formula	space group	system	method	remark	result
CuCrOS	Pm	neutral oxygen vacancy (site 1 of 2), 32-atom cell, chemical potentials of the pure elements	DFT (LDA)	doubtful: it includes the strain energy of another functional's geometry	formation energy E_f 3.96 eV
HfNb3N4	Pm-3m	-	DFT-PBEsol	-	density of states N(E) averaged over approximately E_F ± 0.4 eV 0.446 states/eV per atom; max. Γ phonon freq. (computed cell) 530.1 1/cm